Computed values

* NpSeO5 in P21/m: rVV10 mean interlayer distance 5.327 angstrom
* hR24-tungsten triboride in R-3m, vanadium replacing W, 12.5% V-doped: SG4 DOS near EF (about ±0.4 eV) 0.097 states/eV per atom
* Mg1 O4 V1 Zn1 in Imma: r2SCAN average bond length from Zn to its 6 closest atoms 2.094 angstrom
* Ba1 In1 O5 Ta1(010) slab in C2/c, 9.7 Å slab: HSE06 conduction band minimum below the vacuum level 3.64 eV